Compound	System	Theory	Remark	Result
oxygen vacancy with an added nitrogen atom near the interface of orthorhombic HfO2(100) deposited on amorphous SiO2	0.7 Å beyond interface 1, inside orthorhombic HfO2	HISS	one site in one model; a lower state of another sort isn't counted; not checked against measurements	binding energy (positive if bound) relative to a free N atom (charge +2 before and after) 1.85 eV; binding energy (positive if bound) relative to a free N atom (Fermi level at mid-gap of orthorhombic HfO2) 2.34 eV
an O vacancy with added N near the interface of amorphous Al2O3 on amorphous InGaZnO4	2.5 Å into the amorphous InGaZnO4 from interface 2	hybrid DFT (HSE06)	one site in one model; a nearby site is lower; a lower state of another sort isn't counted; a lower structure may be missing; the defect moves or rebonds away from this site; an unsure charge correction; not checked against measurements	binding energy (positive if bound) relative to a free N atom (Fermi level at the VBM of amorphous InGaZnO4) 9.84 eV; binding energy (positive if bound) relative to a free N atom (Fermi level at mid-gap of amorphous InGaZnO4) 5.90 eV